{"formula": "Si(100)-(2×1), with one F on each dimer atom", "case": "etch step (*Si)2(*SiF)SiF + HF(g) → (*Si)2SiF2 + *SiHF (HF breaking the Si-Si dimer bond; doped with As; As in place of a subsurface Si, two bonds from the site), 1.18 nm² cell", "xc": "rev-vdW-DF2//r2SCAN+rVV10", "remark": "r2SCAN+rVV10 missed its lab check on barriers; a state is metallic, and so sensitive to the k-mesh; for very heavy doping, and the dopant's effect is uncertain by about 0.1 eV", "Ea (from the adsorbed state) [eV]": 1.49, "transition state energy ETS referenced to the free reactants [eV]": 1.13, "activation energy of the reverse reaction [eV]": 2.47}
{"formula": "hydroxylated α-quartz SiO2(0001) (9.7 geminal silanols/nm²)", "case": "etch step (*O)SiCl3 + HF(g) → *OH + SiCl3F(g) (HF breaking the last Si-O back bond; once the site has reacted with 1 HCl), 1.44 nm² cell", "xc": "HSE06-D3(BJ)//r2SCAN+rVV10 with a CCSD(T) cluster correction", "remark": "r2SCAN+rVV10 missed its lab check on barriers; a higher saddle may lie on the way", "Ea (from the adsorbed state) [eV]": 1.57, "transition state energy ETS referenced to the free reactants [eV]": 1.17, "reverse barrier from the adsorbed products [eV]": 2.04}